DFT results

Q: What does r2SCAN+rVV10 give for Mg(0001) on Ti-ended Ti2AlN(0001) (211 MAX structure)?
A: The W_sep is 2.67 J/m^2, the adhesion energy Wad (capped at twice the metal's surface energy) is 1.33 J/m^2, the equilibrium wetting angle θeq is 0 ° and the interface spacing is 2.56 Å.

Q: What does r2SCAN with HSE06 band edges give for the Zr3Au/c-BN(001) metal-semiconductor junction (remark: this method failed its lab check)?
A: The electron barrier height is 2.87 eV and the hole barrier height is 2.91 eV.

Q: What does r2SCAN+rVV10 with HSE06 band edges give for I4/mcm Fe2B(001) on I4/mcm Ba3SiO5(001) (remark: this method failed a lab check: a barrier's change between two metals on one substrate)?
A: The electron barrier height is 3.07 eV and the hole barrier height is 1.87 eV.

Task: estimate the r2SCAN+rVV10 result for a LaYO3(001) (Pnma)/AlSb(110) (F-43m) junction.
Answer: W_sep 1.82 J/m^2, d_min (film–substrate) 1.79 Å and interfacial dipole -2.24 eV

Q: What does r2SCAN with hybrid band edges give for the 4H-SiC/a-Ta0.7La0.3O2.2 interface (remark: a learned potential made the glass)?
A: The VBO (4H-SiC relative to Ta0.7La0.3O2.2) is 2.091 eV.

Q: What does r2SCAN+rVV10 with HSE06 band edges give for an Ag2SiO3(011) (P2_12_12_1)/PbSe(110) (Fm-3m) heterostructure?
A: The VBO (Ag2SiO3 relative to PbSe) is -1.38 eV.

Task: estimate the r2SCAN+rVV10 with HSE06 band edges result for a Si3Ge(110) (P-4m2) [diamond structure (100)]/Sr3Ti2O7(001) (I4/mmm) heterostructure.
Answer: VBO (Si3Ge relative to Sr3Ti2O7) 3.32 eV and CBO (Si3Ge relative to Sr3Ti2O7) 0.69 eV

Q: What does r2SCAN with HSE06 band edges give for the Zr2Rh/CdS(0001) metal-semiconductor junction (remark: this method failed its lab check)?
A: The electron barrier height is -0.41 eV and the hole barrier height is 2.58 eV.